Q: What does r2SCAN+rVV10 give for tetragonal tantalum oxytrifluoride (TaOF₃) (space group P4₂/mnm, tetragonal)?
A: The Bader volume averaged over Ta sites is 9.1 Å^3, the Bader volume averaged over O sites is 14.2 Å^3 and the Bader volume averaged over F sites is 14.2 Å^3.

Task: estimate the DFT-r2SCAN result for Y4MgRu2Cu (space group R-3m).
Answer: Bader volume averaged over Y sites 16.4 Å^3, Bader volume averaged over Mg sites 9.6 Å^3, Bader volume averaged over Ru sites 36.0 Å^3 and Bader volume averaged over Cu sites 22.1 Å^3

Q: What does DFT-r2SCAN give for LaAu2Ge2 (space group P4/nmm)?
A: The Bader volume averaged over La sites is 22.5 Å^3, the Bader volume averaged over Au sites is 23.7 Å^3 and the Bader volume averaged over Ge sites is 17.8 Å^3.

Task: estimate the DFT-r2SCAN result for hexagonal zirconium gallium antimonide Zr₅GaSb₃ (space group P6₃/mcm, hexagonal).
Answer: Bader volume averaged over Zr sites 16.4 Å^3, Bader volume averaged over Ga sites 20.5 Å^3 and Bader volume averaged over Sb sites 29.3 Å^3

Task: estimate the DFT-r2SCAN result for CuAu-ordered Ga₀.₅Al₀.₅N.
Answer: Bader volume averaged over Ga sites 9.2 Å^3, Bader volume averaged over Al sites 3.8 Å^3 and Bader volume averaged over N sites 15.3 Å^3

Task: estimate the DFT-r2SCAN result for monoclinic hafnium rhodium germanide Hf₃RhGe₃ (space group C2/m, monoclinic).
Answer: Bader volume averaged over Hf sites 15.0 Å^3, Bader volume averaged over Rh sites 18.8 Å^3 and Bader volume averaged over Ge sites 19.7 Å^3

Task: estimate the DFT-r2SCAN result for orthorhombic intermetallic La₂Pd₄Sn₃ (space group Cmce, orthorhombic).
Answer: Bader volume averaged over La sites 22.3 Å^3, Bader volume averaged over Pd sites 21.4 Å^3 and Bader volume averaged over Sn sites 21.9 Å^3

Q: What does DFT-r2SCAN give for rhombohedral intermetallic Ta₂Mn₃Fe (space group R3̄m, rhombohedral)?
A: The Bader volume averaged over Ta sites is 15.4 Å^3, the Bader volume averaged over Mn sites is 12.5 Å^3 and the Bader volume averaged over Fe sites is 13.1 Å^3.

Task: estimate the DFT-r2SCAN result for orthorhombic francium aluminum hydride FrAlH₂ (space group Cmcm, orthorhombic).
Answer: Bader volume averaged over Fr sites 45.5 Å^3, Bader volume averaged over Al sites 21.4 Å^3 and Bader volume averaged over H sites 15.7 Å^3

Q: What does r2SCAN+rVV10 give for rhombohedral rubidium mercury chloride Rb₄HgCl₆ (space group R3̄c, rhombohedral)?
A: The Bader volume averaged over Rb sites is 27.5 Å^3, the Bader volume averaged over Hg sites is 19.6 Å^3 and the Bader volume averaged over Cl sites is 33.6 Å^3.

Q: What does DFT-r2SCAN give for Er2WO6 (space group P2/c)?
A: The Bader volume averaged over Er sites is 12.2 Å^3, the Bader volume averaged over W sites is 8.9 Å^3 and the Bader volume averaged over O sites is 12.6 Å^3.

Q: What does r2SCAN+rVV10 give for orthorhombic sodium silver tin iodide NaAgSnI₄ (space group Imma, orthorhombic)?
A: The Bader volume averaged over Na sites is 9.9 Å^3, the Bader volume averaged over Ag sites is 25.7 Å^3, the Bader volume averaged over Sn sites is 25.4 Å^3 and the Bader volume averaged over I sites is 49.9 Å^3.

Task: estimate the r2SCAN+U result for monoclinic potassium copper scandium fluoride KCuScF₆ (space group C2, monoclinic).
Answer: Bader volume averaged over K sites 20.6 Å^3, Bader volume averaged over Cu sites 9.2 Å^3, Bader volume averaged over Sc sites 8.2 Å^3 and Bader volume averaged over F sites 16.6 Å^3

Task: estimate the r2SCAN+rVV10 result for orthorhombic cesium praseodymium mercury selenide CsPrHgSe₃ (space group Cmcm, orthorhombic).
Answer: Bader volume averaged over Cs sites 37.9 Å^3, Bader volume averaged over Pr sites 20.4 Å^3, Bader volume averaged over Hg sites 24.8 Å^3 and Bader volume averaged over Se sites 37.3 Å^3

Task: estimate the r2SCAN+rVV10 result for Rb6InBi3 (space group P21/m).
Answer: Bader volume averaged over Rb sites 33.2 Å^3, Bader volume averaged over In sites 35.1 Å^3 and Bader volume averaged over Bi sites 66.6 Å^3

Task: estimate the DFT-r2SCAN result for orthorhombic intermetallic Ti₂RhPd₅ (space group Pbam, orthorhombic).
Answer: Bader volume averaged over Ti sites 9.5 Å^3, Bader volume averaged over Rh sites 16.4 Å^3 and Bader volume averaged over Pd sites 16.3 Å^3

Q: What does DFT-r2SCAN give for AgNbO3 (space group R-3)?
A: The Bader volume averaged over Ag sites is 17.9 Å^3, the Bader volume averaged over Nb sites is 9.4 Å^3 and the Bader volume averaged over O sites is 13.4 Å^3.

Q: What does DFT-r2SCAN give for tetragonal intermetallic CeZn₂Ga₂ (space group I4/mmm, tetragonal)?
A: The Bader volume averaged over Ce sites is 22.1 Å^3, the Bader volume averaged over Zn sites is 17.3 Å^3 and the Bader volume averaged over Ga sites is 19.2 Å^3.

Task: estimate the r2SCAN+rVV10 result for InSn4Te5 (space group Immm).
Answer: Bader volume averaged over In sites 24.0 Å^3, Bader volume averaged over Sn sites 25.6 Å^3 and Bader volume averaged over Te sites 37.3 Å^3

Task: estimate the DFT-r2SCAN result for triclinic TlAsClF₃ (space group P1̄, triclinic).
Answer: Bader volume averaged over Tl sites 31.5 Å^3, Bader volume averaged over As sites 15.8 Å^3, Bader volume averaged over Cl sites 31.6 Å^3 and Bader volume averaged over F sites 15.7 Å^3

Task: estimate the DFT-r2SCAN result for monoclinic RbHPO₃F (space group P2₁/c, monoclinic).
Answer: Bader volume averaged over Rb sites 26.8 Å^3, Bader volume averaged over H sites 1.2 Å^3, Bader volume averaged over P sites 3.0 Å^3, Bader volume averaged over O sites 19.3 Å^3 and Bader volume averaged over F sites 16.1 Å^3

Q: What does r2SCAN+rVV10 give for monoclinic rubidium sodium thallium chloride Rb₂NaTl₃Cl₆ (space group C2/m, monoclinic)?
A: The Bader volume averaged over Rb sites is 27.6 Å^3, the Bader volume averaged over Na sites is 9.8 Å^3, the Bader volume averaged over Tl sites is 32.9 Å^3 and the Bader volume averaged over Cl sites is 35.0 Å^3.

Task: estimate the DFT-r2SCAN result for tetragonal intermetallic RhIrPt₂ (space group P4/nmm, tetragonal).
Answer: Bader volume averaged over Rh sites 13.1 Å^3, Bader volume averaged over Ir sites 14.4 Å^3 and Bader volume averaged over Pt sites 15.5 Å^3

Q: What does r2SCAN+U give for monoclinic lead platinum plutonium oxide Pb₂PtPuO₆ (space group C2/m, monoclinic)?
A: The Bader volume averaged over Pb sites is 20.9 Å^3, the Bader volume averaged over Pt sites is 19.3 Å^3, the Bader volume averaged over Pu sites is 15.5 Å^3 and the Bader volume averaged over O sites is 13.1 Å^3.

Task: estimate the DFT-r2SCAN result for monoclinic intermetallic Y₃Ga₄Al₇ (space group C2/m, monoclinic).
Answer: Bader volume averaged over Y sites 16.4 Å^3, Bader volume averaged over Ga sites 27.4 Å^3 and Bader volume averaged over Al sites 14.8 Å^3

Q: What does r2SCAN+rVV10 give for orthorhombic ordered La₂Se₂.₅S₀.₅ (space group Immm, orthorhombic)?
A: The Bader volume averaged over La sites is 22.4 Å^3, the Bader volume averaged over Se sites is 37.8 Å^3 and the Bader volume averaged over S sites is 32.4 Å^3.

Task: estimate the DFT-r2SCAN result for tetragonal lanthanum iridium copper phosphide La₂Ir₄CuP₃ (space group P4̄m2, tetragonal).
Answer: Bader volume averaged over La sites 18.8 Å^3, Bader volume averaged over Ir sites 19.2 Å^3, Bader volume averaged over Cu sites 11.5 Å^3 and Bader volume averaged over P sites 14.6 Å^3

Task: estimate the DFT-r2SCAN result for cubic intermetallic PdAgAu₂ (space group Fm3̄m, cubic).
Answer: Bader volume averaged over Pd sites 15.7 Å^3, Bader volume averaged over Ag sites 15.0 Å^3 and Bader volume averaged over Au sites 18.4 Å^3

Task: estimate the r2SCAN+rVV10 result for Fr5AuH4 (space group Immm).
Answer: Bader volume averaged over Fr sites 46.8 Å^3, Bader volume averaged over Au sites 44.7 Å^3 and Bader volume averaged over H sites 20.8 Å^3

Q: What does r2SCAN+rVV10 give for orthorhombic cerium ytterbium selenide CeYbSe₃ (space group Cmcm, orthorhombic)?
A: The Bader volume averaged over Ce sites is 20.4 Å^3, the Bader volume averaged over Yb sites is 15.3 Å^3 and the Bader volume averaged over Se sites is 31.7 Å^3.

Task: estimate the r2SCAN+rVV10 result for CrBrF6 (space group P21).
Answer: Bader volume averaged over Cr sites 7.4 Å^3, Bader volume averaged over Br sites 19.5 Å^3 and Bader volume averaged over F sites 13.9 Å^3

Task: estimate the r2SCAN+rVV10 result for triclinic C₂₀H₃₄N₂NiO₄P₂S₄ (space group P1̄, triclinic).
Answer: Bader volume averaged over N sites 11.5 Å^3, Bader volume averaged over H sites 6.6 Å^3, Bader volume averaged over Ni sites 10.1 Å^3, Bader volume averaged over C sites 10.0 Å^3, Bader volume averaged over P sites 5.9 Å^3 and Bader volume averaged over O sites 14.8 Å^3